First-principles data

Crystal; Symmetry; Method; Result
PdPt4Au; P4/mmm; DFT-r2SCAN; "plasma frequency 6.15 eV; root mean square (RMS) electron velocity on the Fermi surface 4.17 ×10⁵ m/s; product of electrical resistivity ρ and carrier mean free path λ 6.67 ×10⁻¹⁶ Ω m²; smallest intraband plasma frequency 5.46 eV; maximum Drude plasma frequency 6.47 eV; product of bulk resistivity and mean free path (ρ0λ) along the optimal axis 5.96 ×10⁻¹⁶ Ω m²"
CaGaGe; Imm2, #44; DFT-r2SCAN; density of states at the Fermi level 0.25 per eV per atom